{"formula": "monoclinic AlAs₂Ga₂InN₂", "sg": "Pc, No. 7", "case": "SL with (m, n) = (2, 2)", "xc": "WC", "average DOS within approximately ±0.4 eV of the Fermi level [states/eV per atom]": 0.128}
{"formula": "tetragonal CoFe₂Ni", "sg": "P4/mmm, No. 123", "xc": "DFT (PBEsol)", "average DOS within approximately ±0.4 eV of the Fermi level [states/eV per atom]": 1.100, "spin polarization around the Fermi energy [%]": -40.20, "largest single-site spin moment (m_max) [Bohr magnetons]": 2.571}
{"formula": "orthorhombic AlIr₂MgY₂", "sg": "Pmma, No. 51", "case": "SL with (m, n) = (2, 2)", "xc": "r²SCAN+rVV10", "average DOS within approximately ±0.4 eV of the Fermi level [states/eV per atom]": 0.590}
{"formula": "Pb2GeSn", "sg": "P-4m2", "xc": "DFT (PBEsol)", "average DOS within approximately ±0.4 eV of the Fermi level [states/eV per atom]": 0.222}
{"formula": "monoclinic PdPtSi₂", "sg": "P2₁/m, No. 11", "case": "SL with (m, n) = (1, 1)", "xc": "DFT (PBEsol)", "average DOS within approximately ±0.4 eV of the Fermi level [states/eV per atom]": 0.246}
{"formula": "cubic AgBiLi₂", "sg": "F4̄3m, No. 216", "xc": "DFT-LDA", "average DOS within approximately ±0.4 eV of the Fermi level [states/eV per atom]": 0.106}
{"formula": "orthorhombic Co₂FeMn", "sg": "Immm, No. 71", "xc": "WC", "average DOS within approximately ±0.4 eV of the Fermi level [states/eV per atom]": 1.165, "spin polarization around the Fermi energy [%]": -7.39, "largest single-site spin moment (m_max) [Bohr magnetons]": 2.569}
{"formula": "monoclinic Co₂IrPtSi₄", "sg": "Pm, No. 6", "case": "SL with (m, n) = (2, 2)", "xc": "r2SCAN meta-GGA", "average DOS within approximately ±0.4 eV of the Fermi level [states/eV per atom]": 0.288}
{"formula": "hexagonal NW", "sg": "P6₃/mmc, No. 194", "xc": "BLYP", "average DOS within approximately ±0.4 eV of the Fermi level [states/eV per atom]": 0.333}
{"formula": "trigonal AlInNSb", "sg": "P3m1, No. 156", "xc": "r2SCAN meta-GGA", "average DOS within approximately ±0.4 eV of the Fermi level [states/eV per atom]": 0.200}
{"formula": "trigonal Co₂FeNi", "sg": "P3m1, No. 156", "xc": "r2SCAN meta-GGA", "average DOS within approximately ±0.4 eV of the Fermi level [states/eV per atom]": 0.697, "spin polarization around the Fermi energy [%]": -62.80, "largest single-site spin moment (m_max) [Bohr magnetons]": 2.768}
{"formula": "ε-NTi₂", "xc": "DFT (PBEsol)", "average DOS within approximately ±0.4 eV of the Fermi level [states/eV per atom]": 0.524}